Simulation summary

formula  space group  method  mass density [g cm⁻³]  cohesive energy [eV/atom]  DOS(EF) [per eV per atom]
SnGe2Si  R3m, #160  DFT (r2SCAN)  4.87  3.84  0.009